Calculated properties

* Sr2MgPtO6 [Fm-3m]: DFT (r2SCAN) Pt–O nearest-neighbor distance 1.93 angstrom, Mg–O nearest-neighbor distance 2.01 angstrom, Sr–O nearest-neighbor distance 2.79 angstrom
* Rb2BiTeO6 [R-3m]: DFT (r2SCAN) Te–O nearest-neighbor distance 1.94 angstrom, Bi–O nearest-neighbor distance 2.19 angstrom, Rb–O nearest-neighbor distance 2.86 angstrom
* TbReB4 [Pbam]: DFT (r2SCAN) nearest-neighbour B–B distance 1.74 angstrom, Re–B nearest-neighbor distance 2.32 angstrom, Tb–B nearest-neighbor distance 2.67 angstrom
* La3Y2Sn3 [P63/mcm]: DFT (r2SCAN) La–Sn nearest-neighbor distance 3.23 angstrom, Y–Sn nearest-neighbor distance 3.35 angstrom
* KCe(NH2)4 [C2/c]: DFT (r2SCAN) N–H nearest-neighbor distance 1.02 angstrom, Ce–N nearest-neighbor distance 2.47 angstrom, K–N nearest-neighbor distance 2.89 angstrom
* CaGa6Te10 [C2]: r2SCAN+rVV10 Ga–Te nearest-neighbor distance 2.56 angstrom, Ca–Te nearest-neighbor distance 3.20 angstrom
* Cu2HfS3 [P21/m]: r2SCAN+rVV10 Cu–S nearest-neighbor distance 2.33 angstrom, Hf–S nearest-neighbor distance 2.37 angstrom
* Pt2Ag3Au3 [Pmmm]: DFT (r2SCAN) nearest-neighbour Ag–Ag distance 2.80 angstrom, Ag–Au nearest-neighbor distance 2.80 angstrom, Pt–Au nearest-neighbor distance 2.80 angstrom